Calculations on nitrogen-doped Si₃Ge (P-4m2) containing 7.5×10²⁰ cm⁻³ of substitutional N_Ge (6.25% of that sublattice) (ordered alloy, periodic array of neutral dopants, at the undoped r2SCAN lattice, a competing form, site symmetry -42m) with r2SCAN (remark: not checked against measurements) yield an energy relative to the preferred form with site symmetry m of 0.28 eV, a ⟨d_NN⟩ around N of 2.039 Å and a distance of N from the ideal lattice position of 0.00 Å.
With r2SCAN, we obtain for β-Ga₂O₃ (space group C2/m) doped with 9.5×10²⁰ cm⁻³ Sb substituting for 2.5% of the Ga (periodic array of neutral dopants, site beside 6 O, at the undoped r2SCAN lattice, a competing form, moved to the site beside 4 O, site symmetry 1) (remark: not checked against measurements) an energy relative to the preferred form with site symmetry m of 0.32 eV, a ⟨d_NN⟩ around Sb of 2.040 Å, a shortest Sb nearest-neighbor distance of 1.994 Å, a d_max(Sb–NN) of 2.098 Å and a distance of Sb from the ideal lattice position of 0.35 Å.
Calculations on β-Ga2O3 (C2/m) with H on 1.11% of the O sites (6.3×10²⁰ cm⁻³) (periodic array of neutral dopants, site beside 3 Ga (1 of them tetrahedral), at the undoped r2SCAN lattice, a competing form, moved to the site beside 3 Ga (2 of them tetrahedral), site symmetry m) with r2SCAN (remark: not checked against measurements) yield an energy relative to the preferred form with site symmetry m of 0.18 eV, a ⟨d_NN⟩ around H of 1.970 Å, a shortest H nearest-neighbor distance of 1.727 Å, a d_max(H–NN) of 2.457 Å and a distance of H from the ideal lattice position of 0.30 Å.
Calculations on β-Ga₂O₃ (space group C2/m) doped with 6.3×10²⁰ cm⁻³ Ge substituting for 1.67% of the Ga (periodic array of neutral dopants, site beside 4 O, at the undoped r2SCAN lattice, a competing form, moved to the site beside 6 O, site symmetry m) with r2SCAN (remark: not checked against measurements) yield an energy relative to the preferred form with site symmetry m of 0.11 eV, a ⟨d_NN⟩ around Ge of 1.925 Å, a shortest Ge nearest-neighbor distance of 1.881 Å, a d_max(Ge–NN) of 1.984 Å and a distance of Ge from the ideal lattice position of 0.03 Å.
With r2SCAN, we obtain for the 4H polytype of SiC (P6₃mc) with nitrogen substituted for 6.25% of its silicon atoms (3.0×10²¹ dopants per cm³) (periodic array of neutral dopants, site beside 4 C (quasi-cubic), at the undoped r2SCAN lattice, third-lowest competing form, moved to the site beside 4 C (hexagonal), site symmetry 3m) (remark: not checked against measurements) an energy relative to the preferred form with site symmetry m of 0.66 eV, a ⟨d_NN⟩ around N of 1.855 Å, a shortest N nearest-neighbor distance of 1.730 Å, a d_max(N–NN) of 2.228 Å, a distance of N from the ideal lattice position of 0.19 Å and a M_tot per dopant of 0.87 Bohr magnetons.
Calculations on β-Ga₂O₃ (C2/m) with 8.33% Sn occupancy of the Ga sublattice (N_Sn = 3.2×10²¹ cm⁻³) (periodic array of neutral dopants, site beside 6 O, at the undoped r2SCAN lattice, a competing form, moved to the site beside 4 O, site symmetry m) with r2SCAN (remark: not checked against measurements) yield an energy relative to the preferred form with site symmetry m of 0.63 eV, a ⟨d_NN⟩ around Sn of 1.979 Å, a shortest Sn nearest-neighbor distance of 1.960 Å, a d_max(Sn–NN) of 1.990 Å and a distance of Sn from the ideal lattice position of 0.02 Å.
With r2SCAN, we obtain for β-Ga₂O₃ (C2/m) with 4.17% Al occupancy of the Ga sublattice (N_Al = 1.6×10²¹ cm⁻³) (periodic array of neutral dopants, site beside 6 O, at the undoped r2SCAN lattice, a competing form, moved to the site beside 4 O, site symmetry m) (remark: not checked against measurements) an energy relative to the preferred form with site symmetry m of 0.06 eV, a ⟨d_NN⟩ around Al of 1.777 Å, a shortest Al nearest-neighbor distance of 1.768 Å, a d_max(Al–NN) of 1.802 Å and a distance of Al from the ideal lattice position of 0.01 Å.
Calculations on β-Ga2O3 (C2/m) with Tl on 8.33% of the Ga sites (3.2×10²¹ cm⁻³) (periodic array of neutral dopants, site beside 6 O, at the undoped r2SCAN lattice, a competing form, moved to the site beside 4 O, site symmetry m) with r2SCAN (remark: not checked against measurements) yield an energy relative to the preferred form with site symmetry m of 0.46 eV, a ⟨d_NN⟩ around Tl of 2.056 Å, a shortest Tl nearest-neighbor distance of 2.027 Å, a d_max(Tl–NN) of 2.077 Å and a distance of Tl from the ideal lattice position of 0.06 Å.
With r2SCAN, we obtain for InGaZnO₄ in the R3m structure with 25% W occupancy of the Ga positions (dopant density 3.1×10²¹ cm⁻³) (crystal with Ga and Zn in separate layers, periodic array of neutral dopants, at the undoped r2SCAN lattice, a competing form, site symmetry 3m) (remark: not checked against measurements) an energy relative to the preferred form with site symmetry m of 0.06 eV, a ⟨d_NN⟩ around W of 1.993 Å, a shortest W nearest-neighbor distance of 1.947 Å, a d_max(W–NN) of 2.080 Å, a distance of W from the ideal lattice position of 0.02 Å and a M_tot per dopant of 2.31 Bohr magnetons.
With r2SCAN, we obtain for SnO₂ (P42/mnm) heavily doped with Br to 1.1×10²¹ cm⁻³ (2.08% substitution of O) (periodic array of neutral dopants, at the undoped r2SCAN lattice, a competing form, site symmetry mm2) (remark: not checked against measurements) an energy relative to the preferred form with site symmetry m of 0.05 eV, a ⟨d_NN⟩ around Br of 2.438 Å, a shortest Br nearest-neighbor distance of 2.392 Å, a d_max(Br–NN) of 2.461 Å and a distance of Br from the ideal lattice position of 0.09 Å.